Computed values

We ran RPBE//rev-vdW-DF2 on the reaction AlCl2* → AlCl* + Cl* on Rh(111) (remark: this method puts whole depositions too far uphill) and found that its energy of reaction with all species adsorbed separately is -0.07 eV.

When cubic zirconium mononitride (r2SCAN structure) is calculated with PBEsol, the resistivity–mean free path product, constant-λ approximation is 6.68 ×10⁻¹⁶ Ω m².

When the point defect Rh_Al in corundum (aluminum oxide) (net spin 1 μB at charge -3 and 0 μB at charge -4) is calculated with DD-r²SCAN (remark: one charge is never the lowest (negative U); an unsure charge correction), the (4−/3−) defect level above the top of the valence band is 8.74 eV and the (4−/3−) defect level below the bottom of the conduction band is 1.41 eV.

When the point defect As_i in rock-salt magnesia (charge +3, no free-carrier scattering) is calculated with PBEsol (partly with r²SCAN force constants) + T-matrix and Boltzmann transport (remark: the same calculation in r2SCAN missed its lab check on dopants that give free carriers; the defect's scattering is probably a little low), the phonon thermal conductivity at 300 K and a defect density of 1 × 10¹⁷ cm⁻³ is 54.2 W m-1 K-1, the phonon thermal conductivity at 300 K and a defect density of 1 × 10¹⁸ cm⁻³ is 53.6 W m-1 K-1, the k_L (300 K, defect conc. 1e19 cm⁻³) is 48.5 W m-1 K-1, the lattice contribution to the thermal conductivity at 300 K with 1 × 10²⁰ defects per cm³ is 28.7 W m-1 K-1 and the phonon thermal conductivity at 300 K and a defect density of 1 × 10²¹ cm⁻³ is 10.4 W m-1 K-1.

We ran r2SCAN on an In vacancy with added 2 H near the interface of amorphous Al2O3 on amorphous In3GaZn2O8 (2.3 Å into the amorphous In3GaZn2O8 from interface 1) (remark: one site in one model; includes a wider rearrangement of the stack; not checked against measurements) and found that its binding energy, positive = bound, referenced to 2 separate H interstitial atoms 5.3 Å into the amorphous In3GaZn2O8, at E_F = E_V(a-In3GaZn2O8) is -0.52 eV and its binding energy relative to 2 separated H interstitials 5.3 Å deep in amorphous In3GaZn2O8 (positive for binding), with the Fermi level at the a-In3GaZn2O8 CBM is 1.17 eV.

When the reaction O-H* + HfCp2Cl2 → O-Hf(C5H5)2Cl* + HCl (HfCp2Cl2 = dichlorobis(cyclopentadienyl)hafnium) at a full inhibitor layer of aniline (bound by aniline + OH* → C6H6N* + H2O; 4.2 per nm²) on a-HfO2 with an OH site density of 6.7 sites/nm² (1.19 nm² cell, gas at 10 Pa) is calculated with transition-state theory on HSE06-D3(BJ)//r²SCAN+rVV10 (remark: not checked against measurements; from a constrained structure, not a true saddle; one patch of a glass that a learned potential made; with estimated vibrations), the log10 of the forward rate constant from the adsorbed state (s⁻¹) at 250 °C is -28.8.

We ran harmonic transition-state theory on rev-vdW-DF2 on loss of a C atom from COH* to the N/Ti-terminated TiN(100) surface, leaving OH* + C* (remark: this method missed its lab check on barriers) and found that its base-10 logarithm of the forward reaction rate constant in s⁻¹ at 200 °C is 9.7, its base-10 logarithm of the forward reaction rate constant in s⁻¹ at 300 °C is 10.2, its base-10 logarithm of the forward reaction rate constant in s⁻¹ at 400 °C is 10.6 and its log10 k_b (s⁻¹ per site, unit coverages) at 300 °C is 3.2.

When the reaction [C2F3O2]* + Mo(CO)6 → [C2F3O2]Mo(CO)5* + CO at a full inhibitor layer of CF3COOH (bound by CF3COOH + NH2* → C2O2F3* + NH3; 3.4 per nm²), less one molecule per cell, on amorphous Si3N4 with 4.3 NH2 and 4.3 NH per nm² (1.16 nm² cell) is calculated with ωB97M-V//r²SCAN+rVV10 (remark: not checked against measurements; its edge-sharing tetrahedra may be unusually reactive; one patch of a glass that a learned potential made; the slab has a lower form), the ΔE‡ relative to the separated reactants is 0.71 eV, the activation barrier relative to the adsorbed state is 1.43 eV, the energy change of reaction from isolated reactants to adsorbed products is 0.19 eV and the ΔE_rxn (separated reactants → separated products) is 0.44 eV.

When the reaction Zn(HCOO)* + F* + HCOOH(g) → Zn(HCOO)2* + HF(g) at a top Zn atom (originally bonded to 5 F) on ZnF2(110) (1.65 nm² cell) is calculated with rev-vdW-DF2//r²SCAN+rVV10 (remark: not checked against measurements; a state may be metastable), the ligand uptake energy (negative = exothermic) is -0.04 eV.

When gaseous MoOCl(NEtMe) (name: chloro(ethylmethylamido)oxomolybdenum) is calculated with r²SCAN-D4//ωB97X-D3(BJ) (remark: the singlet is spin-contaminated, so the true gap may differ much; a ground state's spin is unsure), the electronic energy of the singlet state with respect to the triplet state is 0.07 eV.

When the gas-phase ion-pair formation e⁻ + nacnac → CH3NC(CH3)CHC(CH3)NCH2⁺ + H⁻ + e⁻ (parent molecule: the neutral radical of the N,N'-dimethyl-2,4-pentanediiminato ligand) is calculated with B2GP-PLYP-D3(BJ)//ωB97X-D3(BJ) (remark: not checked against measurements; spin-contaminated), the thermochemical threshold E_th(0 K) is 8.89 eV.

When the Ti_Ir-N_i pair in Ir (iridium) (space group Fm-3m) (108-site supercell, 4.22 Å apart, sharing 1 host neighbour, N beside 4 Ir) is calculated with r2SCAN (remark: not checked against measurements), the binding energy (positive for attraction) is 0.053 eV.

When the reaction of aqueous HF with Si(SiH3)(SnH3)(OH)-H (a cluster model of SiGeSn) that breaks the Si-H bond (3 further explicit waters, etchant at 1 mol/L, associative path) is calculated with ωB97M-V/C-PCM//B3LYP-D4 (remark: this method missed its lab check), the Gibbs free energy of association of the separated reactants into the reactant complex at 25 °C is 23.7 kJ mol⁻¹, the Gibbs free energy of the first transition state (Si-F bond formation and 2 H transfers) relative to the separated reactants at 25 °C is 62.9 kJ mol⁻¹, the free energy of the adduct intermediate relative to the isolated reactants at 25 °C is 50.1 kJ mol⁻¹, the ΔG_TS2 (Si-H breaking + H transfer, T = 25 °C, relative to the free reactants) is 74.4 kJ mol⁻¹ and the G(product complex) − G(separated reactants) at 25 °C is -71.5 kJ mol⁻¹.

We ran optB88-vdW//rev-vdW-DF2 on the surface reaction SiH2OH_ads → SiH2_ads + OH_ads over Ru(10-15) (remark: the same calculation in rev-vdW-DF2 missed its lab check; a bond is so stretched that an adsorbate may be little more than its pieces; the barrier may be far too high, as the path may not begin at the reactant's lowest pose) and found that its E_a from the adsorbed reactant is 0.95 eV.

We ran rev-vdW-DF2 on surface-bound CH2CC on aluminum-terminated Al3Ta(110) (remark: this method missed its lab check) and found that its formation energy relative to CH4(g) and H2(g) is 4.20 eV.

We ran rev-vdW-DF2 on Ti(N(CH3)2)2Cl2 adsorbed on Al-terminated Al3Ti(110) and found that its shortest bond from adsorbate Ti to surface Ti is 2.82 angstrom, its shortest interfacial Ti–Al bond, adsorbate Ti to surface Al is 2.92 angstrom, its shortest interfacial N–Al bond, adsorbate N to surface Al is 1.97 angstrom, its shortest interfacial Cl–Al bond, adsorbate Cl to surface Al is 2.46 angstrom, its Ti–N bond length in the adsorbate is 2.27 angstrom and its length of the longest C-N bond within the adsorbed species is 1.49 angstrom.

When the gas-phase ion-pair formation e⁻ + V(NEtMe)2 → V(NEtMe)⁻ + NEtMe⁺ (rearranged) + e⁻ is calculated with B2GP-PLYP-D3(BJ)//ωB97X-D3(BJ) (remark: not checked against measurements), the thermochemical threshold E_th(0 K) is 7.93 eV.

When the transition state of the gas-phase ligand exchange Pt(CH3)2(cod) + AlCl3 → Pt(CH3)(cod)Cl + Al(CH3)Cl2 (singlet path; cod: 1,5-cyclooctadiene) is calculated with ωB97X-D3(BJ), the bond-breaking Pt···C distance is 2.80 angstrom, the Mayer bond order (MBO) of the Pt–C bond being broken is 0.20, the bond-breaking Al···Cl distance is 2.24 angstrom, the Mayer bond order (MBO) of the Al–Cl bond being broken is 0.75, the length of the forming Pt–Cl bond is 2.48 angstrom and the Pt–Cl Mayer bond order (forming bond) is 0.40.

We ran rev-vdW-DF2 on surface decomposition of SiCl3CH3* to SiCl2CH3* + Cl* on the Si termination of CoSi2(111) and found that its Si-Cl separation at the saddle point for the dissociating bond is 2.33 angstrom, its ν_imag of the transition state (magnitude, slab frozen) is 115 1/cm, its transition-state net Bader charge of the adsorbate is -0.18 e and its ΔZPE‡ (forward) is -0.02 eV.

We ran HSE06 on r²SCAN+rVV10 geometries on zinc blende AlN doped with 16.7% Er on the cation sites (stress-free, one quasi-random Al40Er8N48 cell) (remark: this method missed its lab check; 4f levels left out) and found that its calculated energy gap (counting any defect levels) is 4.11 eV.

We ran unimolecular rate theory on PBE0-D3(BJ) on gaseous CH3CHCCCH2 (10 Pa in 100 Pa of N2) (remark: the same calculation in ωB97M-V missed its lab check on main-group rates; faster routes may be missing) and found that its log10 of an upper bound on the total one-step unimolecular decomposition rate in s⁻¹ at 100 °C is -27.1, its log10 of an upper bound on the total one-step unimolecular decomposition rate in s⁻¹ at 200 °C is -17.8, its log10 of an upper bound on the total one-step unimolecular decomposition rate in s⁻¹ at 300 °C is -11.7, its log10 of an upper bound on the total one-step unimolecular decomposition rate in s⁻¹ at 400 °C is -7.4 and its T at which k_uni,max = 0.01 s⁻¹ (upper bound, all one-step unimolecular decomposition channels) is 585 °C.

When the aqueous cleavage of the Ge-Ge bond of GeH2(GeH3)-GeH3 (a cluster model of germanium) by HF (3 further explicit waters, etchant at 1 mol/L, direct path with no adduct) is calculated with LC-ωPBE-D3(BJ)/SMD//B3LYP-D4 (remark: this method missed its lab check; ωB97M-V's barriers for Ge and SiGe are far above those from measured etch rates), the largest free energy barrier at 25 °C measured from the reactants or any preceding minimum is 170.1 kJ mol⁻¹ and the log10 of the per-bond transition state theory rate in s⁻¹ at 25 °C in 1 M etchant is -17.0.

When Ni4 P4 Ta5 (space group I4/m) (r2SCAN structure) is calculated with PBEsol, the ballistic-limit conductance per cross-sectional area, current crossing the (001) plane is 0.345 ×10¹⁵ S/m², the ballistic-limit conductance per cross-sectional area, current crossing the (100) plane is 0.305 ×10¹⁵ S/m², the ballistic-limit conductance per cross-sectional area, current crossing the (110) plane is 0.306 ×10¹⁵ S/m², the ballistic-limit conductance per cross-sectional area, current crossing the (101) plane is 0.340 ×10¹⁵ S/m² and the ballistic-limit conductance per cross-sectional area, current crossing the (111) plane is 0.335 ×10¹⁵ S/m².

We ran HSE06 on wz-ZnO with a cation-site Mg concentration of 58.3% (stress-free, one quasi-random Mg28Zn20O48 cell, single domain) (remark: not checked against measurements) and found that its elastic stiffness constant C11 is 207 GPa, its elastic stiffness constant C12 is 110 GPa, its elastic stiffness constant C13 is 97 GPa, its elastic stiffness constant C33 is 178 GPa and its elastic stiffness constant C44 is 52 GPa.